Relaxed structures from a DFT study of SiH3 adsorbed on Co/Si-terminated CoSi(100) precovered with 6.8 CH3 per nm²

They can include metastable forms and reference structures, such as a clean host or a free molecule. Learned potentials proposed many of the starting structures, and made any amorphous part.

A slab (C8Co48H27Si49), relaxed in rev-vdW-DF2 with the first 48 atoms held:
132
Lattice="12.4992 0 0 -3.1248 9.3744 0 0 0 22.5" pbc="T T F"
Co 0 2.219 6
Co 6.25 2.219 6
Co 3.125 5.344 6
Co 9.374 5.344 6
Co 0 8.469 6
Co 6.25 8.469 6
Si 0.983 0 6.055
Si 7.232 0 6.055
Si 4.107 3.125 6.055
Si 10.357 3.125 6.055
Si 0.983 6.25 6.055
Si 7.232 6.25 6.055
Si 4.687 0.58 6.874
Si 10.937 0.58 6.874
Co 2.468 1.562 6.929
Co 8.718 1.562 6.929
Si 1.562 3.704 6.874
Si 7.812 3.704 6.874
Co -0.657 4.687 6.929
Co 5.593 4.687 6.929
Si -1.562 6.829 6.874
Si 4.687 6.829 6.874
Co 2.468 7.812 6.929
Co 8.718 7.812 6.929
Co 4.687 2.468 8.21
Co 10.937 2.468 8.21
Co 1.562 5.593 8.21
Co 7.812 5.593 8.21
Co -1.562 8.718 8.21
Co 4.687 8.718 8.21
Si 0.58 1.562 8.264
Si 6.829 1.562 8.264
Si 3.704 4.687 8.264
Si 9.954 4.687 8.264
Si 0.58 7.812 8.264
Si 6.829 7.812 8.264
Co 5.344 0 9.139
Co 11.594 0 9.139
Si 3.125 0.983 9.084
Si 9.374 0.983 9.084
Co 2.219 3.125 9.139
Co 8.469 3.125 9.139
Si 0 4.107 9.084
Si 6.25 4.107 9.084
Co -0.906 6.25 9.139
Co 5.344 6.25 9.139
Si 3.125 7.232 9.084
Si 9.374 7.232 9.084
Co 0.026 2.245 10.403
Co 6.257 2.238 10.411
Co 3.116 5.342 10.439
Co 9.402 5.347 10.426
Co 0.015 8.478 10.418
Co 6.267 8.465 10.398
Si 0.986 0.007 10.479
Si 4.103 3.117 10.492
Si 10.36 3.142 10.476
Si 0.97 6.228 10.541
Si 7.242 6.22 10.501
Si 4.097 9.372 10.463
Si 4.685 0.538 11.322
Si 10.964 0.542 11.282
Co 8.726 1.518 11.318
Si 1.563 3.705 11.33
Si 7.834 3.684 11.333
Co 5.645 4.651 11.339
Si -1.55 6.807 11.32
Si 4.699 6.8 11.299
Co 8.737 7.751 11.335
Co 2.461 1.547 11.367
Co -0.618 4.669 11.383
Co 2.475 7.731 11.377
Co 10.952 2.435 12.505
Co -1.543 8.719 12.537
Co 4.718 8.721 12.506
Co 4.693 2.443 12.566
Co 7.863 5.587 12.625
Si 3.821 4.635 12.741
Si 6.829 7.804 12.734
Si 0.594 1.554 12.829
Si 6.811 1.597 12.751
Co 1.631 5.553 12.784
Si 0.565 7.831 12.809
Si 9.974 4.674 12.859
Co 8.521 3.029 13.392
Co 2.268 3.082 13.448
Co 2.283 9.309 13.378
Co 8.472 9.299 13.383
Si 9.484 0.884 13.53
Co -0.91 6.181 13.504
Co 5.428 6.189 13.451
Si 3.285 7.197 13.611
Si 9.496 7.187 13.604
Si 3.248 0.941 13.743
Si -0.074 3.949 13.704
Si 6.4 4.043 13.772
Si 2.268 4.805 14.912
H 2.297 3.103 15.03
H 8.34 9.086 15.113
H 2.373 9.179 15.146
C 8.847 1.574 15.216
H 8.525 2.676 15.207
C 2.717 8.076 15.243
C 8.872 8.056 15.213
C 5.717 6.712 15.361
H -0.483 2.238 15.481
C -0.612 3.33 15.457
H 3.577 5.119 15.546
C -1.079 6.399 15.483
H 5.77 7.802 15.51
C 2.897 0.647 15.608
H 7.984 1.025 15.615
C 6.01 3.558 15.592
H 10.823 3.571 15.594
H 6.09 2.466 15.69
H 6.652 6.259 15.715
H 1.833 0.795 15.846
H -1.068 7.456 15.764
H 8.127 7.467 15.758
H 1.89 7.582 15.772
H 9.681 1.563 15.934
H 5.001 3.866 15.893
H -1.954 5.916 15.944
H -0.174 5.928 15.886
H 3.591 8.158 15.904
H 9.726 8.277 15.861
H 0.079 9.018 15.933
H 1.346 5.112 16.044
H 4.898 6.313 15.979
H 3.483 1.391 16.172
H -0.05 3.775 16.287
H 6.739 4.035 16.267

A slab (C8Co48H27Si49), relaxed in rev-vdW-DF2 with the first 48 atoms held:
132
Lattice="12.4992 0 0 -3.1248 9.3744 0 0 0 22.5" pbc="T T F"
Co 0 2.219 6
Co 6.25 2.219 6
Co 3.125 5.344 6
Co 9.374 5.344 6
Co 0 8.469 6
Co 6.25 8.469 6
Si 0.983 0 6.055
Si 7.232 0 6.055
Si 4.107 3.125 6.055
Si 10.357 3.125 6.055
Si 0.983 6.25 6.055
Si 7.232 6.25 6.055
Si 4.687 0.58 6.874
Si 10.937 0.58 6.874
Co 2.468 1.562 6.929
Co 8.718 1.562 6.929
Si 1.562 3.704 6.874
Si 7.812 3.704 6.874
Co -0.657 4.687 6.929
Co 5.593 4.687 6.929
Si -1.562 6.829 6.874
Si 4.687 6.829 6.874
Co 2.468 7.812 6.929
Co 8.718 7.812 6.929
Co 4.687 2.468 8.21
Co 10.937 2.468 8.21
Co 1.562 5.593 8.21
Co 7.812 5.593 8.21
Co -1.562 8.718 8.21
Co 4.687 8.718 8.21
Si 0.58 1.562 8.264
Si 6.829 1.562 8.264
Si 3.704 4.687 8.264
Si 9.954 4.687 8.264
Si 0.58 7.812 8.264
Si 6.829 7.812 8.264
Co 5.344 0 9.139
Co 11.594 0 9.139
Si 3.125 0.983 9.084
Si 9.374 0.983 9.084
Co 2.219 3.125 9.139
Co 8.469 3.125 9.139
Si 0 4.107 9.084
Si 6.25 4.107 9.084
Co -0.906 6.25 9.139
Co 5.344 6.25 9.139
Si 3.125 7.232 9.084
Si 9.374 7.232 9.084
Co 0.015 2.237 10.411
Co 6.279 2.241 10.408
Co 3.111 5.343 10.428
Co 9.388 5.338 10.428
Co 0.026 8.469 10.405
Co 6.264 8.485 10.411
Si 7.232 0.008 10.472
Si 4.105 3.131 10.472
Si 10.352 3.127 10.496
Si 0.976 6.22 10.548
Si 7.231 6.236 10.489
Si -2.139 9.367 10.466
Si 10.952 0.541 11.306
Si 4.725 0.557 11.29
Co 2.494 1.501 11.337
Si 1.575 3.698 11.339
Si 7.823 3.697 11.333
Si -1.536 6.79 11.301
Si 4.673 6.806 11.309
Co 2.469 7.778 11.335
Co 8.742 7.75 11.33
Co 8.709 1.542 11.384
Co -0.613 4.641 11.395
Co 5.609 4.655 11.352
Co 4.719 2.451 12.513
Co -1.519 8.696 12.525
Co 4.706 8.723 12.527
Co 10.924 2.43 12.554
Co 7.832 5.609 12.591
Si 0.571 1.542 12.725
Si 6.835 1.592 12.808
Si 3.732 4.643 12.798
Si 9.991 4.681 12.825
Co 1.62 5.626 12.795
Si 6.828 7.837 12.773
Si 0.589 7.883 12.779
Co 2.25 3.028 13.365
Co 5.386 6.186 13.389
Co 8.533 9.28 13.375
Co 8.515 3.133 13.471
Co -0.847 6.171 13.467
Co 2.289 9.294 13.471
Si 3.287 0.916 13.564
Si 9.518 0.875 13.648
Si 3.251 7.205 13.625
Si 9.521 7.151 13.575
Si 0.028 3.861 13.709
Si 6.309 4.014 13.722
Si 0.889 6.162 14.941
H -0.861 6.286 15.034
H 5.352 6.413 15.13
C 2.592 1.597 15.217
H 2.26 2.693 15.165
C 8.775 4.049 15.225
C 4.233 6.68 15.224
C 8.953 7.94 15.24
H 8.56 9.023 15.175
C 5.479 0.243 15.441
H 11.45 2.422 15.441
H 9.817 4.335 15.408
C 9.072 0.701 15.51
C -0.408 3.309 15.528
H 8.149 4.917 15.467
H 1.721 1.043 15.593
H 5.495 1.318 15.642
H 4.695 3.66 15.631
C 5.783 3.808 15.57
H 1.178 7.428 15.664
H 8.143 7.385 15.736
H 8.051 1.019 15.75
H 3.767 5.849 15.769
H 6.055 9.014 15.783
H 8.508 3.213 15.892
H 4.286 7.576 15.858
H -2.667 8.017 15.896
H 3.267 9.173 15.858
H 3.391 1.619 15.97
H 6.287 2.943 16.019
H 1.224 5.144 15.986
H 1.498 9.182 15.974
H 9.78 1.291 16.113
H 0.496 3.027 16.08
H -0.929 4.074 16.114
H 6.049 4.69 16.169

A slab (C8Co48H24Si48), relaxed in rev-vdW-DF2 with the first 48 atoms held:
128
Lattice="12.4992 0 0 -3.1248 9.3744 0 0 0 22.5" pbc="T T F"
Co 0 2.219 6
Co 6.25 2.219 6
Co 3.125 5.344 6
Co 9.374 5.344 6
Co 0 8.469 6
Co 6.25 8.469 6
Si 0.983 0 6.055
Si 7.232 0 6.055
Si 4.107 3.125 6.055
Si 10.357 3.125 6.055
Si 0.983 6.25 6.055
Si 7.232 6.25 6.055
Si 4.687 0.58 6.874
Si 10.937 0.58 6.874
Co 2.468 1.562 6.929
Co 8.718 1.562 6.929
Si 1.562 3.704 6.874
Si 7.812 3.704 6.874
Co -0.657 4.687 6.929
Co 5.593 4.687 6.929
Si -1.562 6.829 6.874
Si 4.687 6.829 6.874
Co 2.468 7.812 6.929
Co 8.718 7.812 6.929
Co 4.687 2.468 8.21
Co 10.937 2.468 8.21
Co 1.562 5.593 8.21
Co 7.812 5.593 8.21
Co -1.562 8.718 8.21
Co 4.687 8.718 8.21
Si 0.58 1.562 8.264
Si 6.829 1.562 8.264
Si 3.704 4.687 8.264
Si 9.954 4.687 8.264
Si 0.58 7.812 8.264
Si 6.829 7.812 8.264
Co 5.344 0 9.139
Co 11.594 0 9.139
Si 3.125 0.983 9.084
Si 9.374 0.983 9.084
Co 2.219 3.125 9.139
Co 8.469 3.125 9.139
Si 0 4.107 9.084
Si 6.25 4.107 9.084
Co -0.906 6.25 9.139
Co 5.344 6.25 9.139
Si 3.125 7.232 9.084
Si 9.374 7.232 9.084
Co 0.02 2.248 10.409
Co 6.27 2.248 10.409
Co 3.14 5.349 10.424
Co 9.39 5.348 10.424
Co 0.02 8.466 10.41
Co 6.27 8.466 10.41
Si 4.106 3.139 10.484
Si 10.356 3.139 10.484
Si 0.981 6.221 10.514
Si 7.231 6.221 10.514
Si -2.141 9.372 10.466
Si 4.109 9.372 10.466
Si 4.711 0.547 11.297
Si 10.961 0.547 11.297
Co 2.477 1.522 11.328
Co 8.727 1.522 11.328
Si 1.579 3.686 11.34
Si 7.829 3.686 11.34
Si -1.549 6.805 11.313
Si 4.701 6.805 11.313
Co 2.49 7.75 11.348
Co 8.74 7.75 11.348
Co -0.638 4.662 11.387
Co 5.612 4.662 11.387
Co 4.703 2.456 12.526
Co 10.953 2.456 12.526
Co -1.535 8.731 12.529
Co 4.715 8.731 12.529
Co 1.608 5.585 12.631
Co 7.858 5.585 12.632
Si 0.56 1.585 12.761
Si 6.809 1.585 12.761
Si 0.581 7.807 12.764
Si 6.83 7.807 12.764
Si 3.738 4.674 12.861
Si 9.988 4.674 12.862
Co 2.267 3.041 13.41
Co 8.517 3.041 13.41
Co 2.241 9.299 13.394
Co 8.491 9.299 13.394
Co -0.84 6.201 13.482
Co 5.41 6.201 13.482
Si 3.249 0.902 13.553
Si 9.499 0.901 13.553
Si 3.269 7.178 13.594
Si 9.52 7.179 13.595
Si 0.13 4.033 13.745
Si 6.38 4.033 13.745
C 2.626 1.632 15.231
C 8.875 1.63 15.232
H 2.273 2.729 15.207
H 8.519 2.726 15.207
C 2.685 8.009 15.235
C 8.935 8.01 15.235
H 2.211 9.065 15.159
H 8.461 9.066 15.159
C -0.628 6.667 15.412
C 5.623 6.668 15.412
C -0.375 3.552 15.541
C 5.872 3.553 15.541
H -0.613 7.753 15.591
H 5.637 7.754 15.591
H 1.786 1.077 15.672
H 8.036 1.074 15.672
H -0.295 2.461 15.654
H 5.952 2.461 15.654
H 4.84 3.86 15.762
H 11.092 3.859 15.763
H 0.318 6.237 15.77
H 6.569 6.238 15.77
H 1.917 7.432 15.764
H 8.168 7.433 15.765
H 3.481 1.66 15.923
H 9.73 1.659 15.924
H -2.69 8.168 15.879
H 3.558 8.166 15.879
H -1.448 6.221 15.997
H 4.802 6.222 15.995
H 0.3 4.04 16.262
H 6.547 4.039 16.263
